crystal	space group	case	theory	remark	result	experiment
SbNbS4	P-6m2	-	rVV10	-	C33 45.29 GPa; C44 3.12 GPa	-
K3BaSe2I	P4/mmm	-	rev-vdW-DF2	-	C33 50.81 GPa; C44 4.58 GPa; polycrystalline Poisson's ratio ν (Hill average) 0.275; polycrystalline longitudinal sound velocity 3.298 km s⁻¹; aggregate shear-wave velocity V_S 1.837 km s⁻¹; θ_D^el 173.1 K	-
lead platinum sulfide PbPtS4	P-3m1	-	PBE+D3(BJ)	-	C33 34.15 GPa; C44 8.82 GPa; polycrystalline Poisson's ratio ν (Hill average) 0.310	-
indium gallium phosphide In2GaP3	P3m1	-	GGA-PBEsol	-	C33 140.8 GPa; C44 32.27 GPa; polycrystalline Poisson's ratio ν (Hill average) 0.279; empirical Vickers hardness estimate 5.522 GPa; polycrystalline longitudinal sound velocity 5.095 km s⁻¹; aggregate shear-wave velocity V_S 2.820 km s⁻¹	-
MgO	P42/mnm	on the lattice of ZnO	DFT-LDA	-	C33 227.3 GPa; C44 43.51 GPa; polycrystalline Poisson's ratio ν (Hill average) 0.367	MgO (phase not stated): Poisson's ratio 0.18 (zero pressure)
Au2BiSn	P-6m2	-	GGA-PBEsol	-	C33 158.4 GPa; C44 24.81 GPa; direction-averaged Drude plasma frequency 7.198 eV; unscreened plasma energy in the basal plane 7.507 eV; Drude plasma energy ħω_p along the c axis 6.535 eV; product of resistivity and electron mean free path, averaged over directions 10.92 10⁻¹⁶ Ω m²	-
B6N5Sb	P-62m	-	GFN1-xTB (tight binding)	-	C33 38.33 GPa; C44 5.35 GPa	-
HfSSe	P3m1	-	PBE+D3(BJ)	-	C33 44.50 GPa; C44 13.01 GPa	-
tantalum tungsten molybdenum sulfide TaWMo2S8	P3m1	-	GFN1-xTB (tight binding)	doubtful: it relaxed to a cell whose proportions differ from the given one's by over 8%	C33 88.47 GPa; C44 7.11 GPa; polycrystalline Poisson's ratio ν (Hill average) 0.303	-
2H delafossite CuGaO2	-	-	GGA-PBE	-	C33 446.2 GPa; C44 30.94 GPa; polycrystalline Poisson's ratio ν (Hill average) 0.326; polycrystalline longitudinal sound velocity 6.150 km s⁻¹; aggregate shear-wave velocity V_S 3.122 km s⁻¹; θ_D^el 463.2 K	-
ordered Al0.6In0.4N	R-3m	-	GGA-PBE	-	C33 479.9 GPa; C44 119.8 GPa; polycrystalline Poisson's ratio ν (Hill average) 0.236; polycrystalline longitudinal sound velocity 7.905 km s⁻¹; aggregate shear-wave velocity V_S 4.646 km s⁻¹; θ_D^el 705.7 K	-
silver lutetium germanide AgLu2Ge2	P4/mbm	-	GGA-PBEsol	-	C33 152.1 GPa; C44 74.04 GPa; polycrystalline Poisson's ratio ν (Hill average) 0.247; polycrystalline longitudinal sound velocity 4.059 km s⁻¹; aggregate shear-wave velocity V_S 2.352 km s⁻¹; θ_D^el 285.9 K	-
Ge3C	P-4m2	-	DFT-LDA	-	C33 195.7 GPa; C44 88.24 GPa; polycrystalline Poisson's ratio ν (Hill average) 0.244; empirical Vickers hardness estimate 10.33 GPa; polycrystalline longitudinal sound velocity 5.907 km s⁻¹; aggregate shear-wave velocity V_S 3.438 km s⁻¹	-
ordered Ga0.5Al0.5As	P3m1	-	GGA-PBE	-	C33 140.1 GPa; C44 31.92 GPa; polycrystalline Poisson's ratio ν (Hill average) 0.246; empirical Vickers hardness estimate 5.919 GPa; polycrystalline longitudinal sound velocity 5.184 km s⁻¹; aggregate shear-wave velocity V_S 3.010 km s⁻¹	-
lithium bismuth oxide LiBiO3	R-3c	-	GGA-PBEsol	-	C33 167.9 GPa; C44 79.64 GPa	-
scandium copper aluminum oxide ScCu2AlO4	P-3m1	-	GGA-PBE	-	C33 434.1 GPa; C44 28.42 GPa; polycrystalline Poisson's ratio ν (Hill average) 0.331; polycrystalline longitudinal sound velocity 6.875 km s⁻¹; aggregate shear-wave velocity V_S 3.454 km s⁻¹; θ_D^el 508.8 K	-
strontium gallium aluminum silicide SrGaAl2Si	P-3m1	-	GGA-PBE	-	C33 86.08 GPa; C44 32.27 GPa; polycrystalline Poisson's ratio ν (Hill average) 0.286; polycrystalline longitudinal sound velocity 5.031 km s⁻¹; aggregate shear-wave velocity V_S 2.755 km s⁻¹; θ_D^el 319.1 K	-
rubidium silver chloride RbAgCl2	P4/mmm	-	GGA-PBEsol	-	C33 63.95 GPa; C44 5.73 GPa	-
hexagonal ZnTe	P63mc	-	GGA-PBE	-	C33 87.52 GPa; C44 18.48 GPa; polycrystalline Poisson's ratio ν (Hill average) 0.280; polycrystalline longitudinal sound velocity 3.647 km s⁻¹; aggregate shear-wave velocity V_S 2.014 km s⁻¹; θ_D^el 216.1 K	ZnTe (F-43m): Poisson's ratio 0.31, longitudinal speed of sound 3.8 km/s (298 K); ZnTe (zincblende, F-43m): Debye temperature 223 K (from elastic constants, low-temperature limit)
Mg5ZnS6	P4/mmm	-	r²SCAN	-	C33 150.8 GPa; C44 60.09 GPa	-
Ni3Cd2Ga intermetallic	P4/mmm	-	GGA-PBE	-	C33 144.8 GPa; C44 73.71 GPa; polycrystalline Poisson's ratio ν (Hill average) 0.344; polycrystalline longitudinal sound velocity 4.425 km s⁻¹; aggregate shear-wave velocity V_S 2.159 km s⁻¹; θ_D^el 296.9 K	-
Be12Ta intermetallic	I4/mmm	-	GGA-PBE	-	C33 260.2 GPa; C44 150.9 GPa	-
magnesium beryllium phosphide MgBe2P2	P-3m1	-	DFT-LDA	-	C33 192.1 GPa; C44 43.57 GPa; polycrystalline Poisson's ratio ν (Hill average) 0.235; polycrystalline longitudinal sound velocity 8.472 km s⁻¹; aggregate shear-wave velocity V_S 4.986 km s⁻¹; θ_D^el 686.5 K	-
CaSnPbCl6	P312	-	GGA-PBEsol	-	C33 32.91 GPa; C44 15.95 GPa; polycrystalline Poisson's ratio ν (Hill average) 0.360; polycrystalline longitudinal sound velocity 3.478 km s⁻¹; aggregate shear-wave velocity V_S 1.626 km s⁻¹; θ_D^el 176.9 K	-
ordered Mg0.75Zn0.25O	R-3m	-	GGA-PBEsol	-	C33 331.1 GPa; C44 86.63 GPa; polycrystalline Poisson's ratio ν (Hill average) 0.243; polycrystalline longitudinal sound velocity 8.228 km s⁻¹; aggregate shear-wave velocity V_S 4.792 km s⁻¹; θ_D^el 748.5 K	-
gallium phosphide GaP	R-3m	-	GGA-PBEsol	-	C33 182.2 GPa; C44 43.74 GPa; polycrystalline Poisson's ratio ν (Hill average) 0.229; empirical Vickers hardness estimate 7.564 GPa; polycrystalline longitudinal sound velocity 5.913 km s⁻¹; aggregate shear-wave velocity V_S 3.507 km s⁻¹	GaP (F-43m): Poisson's ratio 0.31 (single crystal), longitudinal speed of sound 6.3 km/s, transverse speed of sound 3.75 km/s; GaP (zincblende, F-43m): Knoop hardness 945 kgf/mm²
magnesium lead oxide MgPbO2	P4mm	-	rev-vdW-DF2	-	C33 13.13 GPa; C44 1.98 GPa; polycrystalline Poisson's ratio ν (Hill average) 0.299	-
K4SbTaO6	P3	-	GGA-PBE	-	C33 107.4 GPa; C44 3.53 GPa; polycrystalline Poisson's ratio ν (Hill average) 0.348	-
Mg2Zn2S3Se	P3m1	in the unit cell of Cd2Zn2S3Se	GGA-PBEsol	-	C33 98.54 GPa; C44 18.90 GPa; polycrystalline Poisson's ratio ν (Hill average) 0.302; polycrystalline longitudinal sound velocity 5.063 km s⁻¹; aggregate shear-wave velocity V_S 2.696 km s⁻¹; θ_D^el 316.5 K	-
thallium carbide Tl4C3	R-3m	-	DFT-LDA	-	C33 117.6 GPa; C44 26.79 GPa; polycrystalline Poisson's ratio ν (Hill average) 0.325; polycrystalline longitudinal sound velocity 3.434 km s⁻¹; aggregate shear-wave velocity V_S 1.750 km s⁻¹; θ_D^el 221.4 K	-
lithium gold iodide Li3AuI4	I4/mmm	-	GGA-PBE	-	C33 32.91 GPa; C44 10.96 GPa; polycrystalline Poisson's ratio ν (Hill average) 0.298; polycrystalline longitudinal sound velocity 2.756 km s⁻¹; aggregate shear-wave velocity V_S 1.478 km s⁻¹; θ_D^el 161.1 K	-
strontium titanium lead oxide Sr2TiPbO6	P4/mmm	-	GGA-PBE	-	C33 251.2 GPa; C44 69.71 GPa	-